Simulation summary

When InRh2P (Pmmn) is calculated with PET-OMAD-S (machine-learned potential) (remark: without LO-TO splitting), the ω_max(Γ) is 409 cm-1.

When Cu5CoTi6 (Cmm2) is calculated with PBEsol (remark: without LO-TO splitting), the ω_max(Γ) is 309 cm-1.

When Sr2MgSn (Fm-3m) is calculated with PET-MAD-S 1.6 (machine-learned potential) (remark: without LO-TO splitting), the ω_max(Γ) is 160 cm-1.

When Co2Ni (I4/mmm) is calculated with MEAM (force field) (remark: without LO-TO splitting), the ω_max(Γ) is 280 cm-1.

When ZnBeS2 (Pna21) is calculated with PET-OMAD-S (machine-learned potential) (remark: without LO-TO splitting), the ω_max(Γ) is 575 cm-1.

We ran SevenNet-0 (machine-learned potential) on Ru2Y4Mg3 (P2/m) (remark: without LO-TO splitting) and found that its ω_max(Γ) is 237 cm-1.

When CuCsF3 (I4/mcm) is calculated with PBEsol (remark: without LO-TO splitting), the ω_max(Γ) is 531 cm-1.

When Co5FeZr6 (Cmmm) is calculated with EAM (force field) (remark: without LO-TO splitting), the ω_max(Γ) is 255 cm-1.

When InAgPtSc (F-43m) is calculated with PET-MAD-S 1.6 (machine-learned potential) (remark: without LO-TO splitting), the ω_max(Γ) is 200 cm-1.

When PtSn2S6 (C2/m) is calculated with rev-vdW-DF2 (remark: without LO-TO splitting), the ω_max(Γ) is 333 cm-1.

We ran PBEsol on Mo5W4Nb (P4/mmm) (remark: without LO-TO splitting) and found that its ω_max(Γ) is 268 cm-1.

When AlSiO3 (P-31m) is calculated with SevenNet-l3i5 (machine-learned potential) (remark: without LO-TO splitting), the ω_max(Γ) is 769 cm-1.